MS2 run on Sr2SbPSe6, sheet (remark: doubtful: it includes the strain energy of another functional's geometry) finished: ΔE_mix vs. isostructural 2D SrSbSe3 and 2D SrPSe3 = 10.80 meV/atom